Computed values

BEEF-vdW run on monoclinic Ti3Rh2Pt2 (C2/m), Al-for-Pt substitution, 1 in 8 (remark: doubtful: it includes the strain energy of another functional's geometry) finished: substitution energy E_sub = 0.42 eV
TM run on monoclinic Mg2Cd3S3Te2 (Cm), Sb-for-S substitution (site 2 of 3), 1 in 9 (remark: doubtful: it includes the strain energy of another functional's geometry) finished: substitution energy E_sub = 2.30 eV
r2SCAN meta-GGA run on tetragonal Ti3Ag (P4/nmm), Au-for-Ag substitution, 1 in 8 finished: substitution energy E_sub = -0.73 eV
r2SCAN+D3(BJ) run on MgLaNO (Pca21), Ga substituting for Mg, 1 in 8 finished: substitution energy E_sub = 2.16 eV
DFT (PBEsol) run on tetragonal MgTi2Sn (P4/mmm), In-for-Mg substitution, 1 in 8 finished: substitution energy E_sub = -0.34 eV
MS0 run on TaNbW2 (F-43m), Pb substituting for Nb, 1 in 8 (remark: doubtful: it includes the strain energy of another functional's geometry) finished: substitution energy E_sub = 2.67 eV
DFT (PBEsol) run on LaRh2Si2N (I4/mmm), P substituting for N, 1 in 5 finished: substitution energy E_sub = 2.15 eV
HSE06 hybrid DFT run on orthorhombic AuCu5Zn2 (Pbam), Ag-for-Au substitution, 1 in 4 finished: substitution energy E_sub = 0.56 eV